YPd2Ge (space group Pnma)
functional: DFT (r2SCAN)
magnetic moment: 0.00 μB/atom

AlMg₂AgS₄ (space group I4̄2m)
functional: r²SCAN+rVV10
density: 2.98 g/cm³
energy above competing phases: 24 meV/atom
cohesive energy: 4.13 eV/atom

LaBiTe (space group P4/nmm), (001) surface
functional: DFT (r2SCAN)
surface energy: 0.38 J/m2

Fe₄Tc (space group Fmmm), (111) face
functional: DFT (r2SCAN)
work function: 4.30 eV

PtAuAsS2 (space group Cmc21), (151) surface
functional: DFT (r2SCAN)
surface energy: 0.60 J/m2

Ta3Te2 (space group I4/mmm)
functional: r²SCAN+D4
barrier to sliding: 2.59 meV/Å²
barrier to sliding, at the harder gap if there are two: 2.59 meV/Å²

AlPd₃Ca₂ (space group R3̄m)
functional: r²SCAN+rVV10
formation energy: -0.80 eV/atom

Be₂Ta₅As (space group I4/mcm)
functional: DFT (r2SCAN)
magnetic moment: 0.00 μB/atom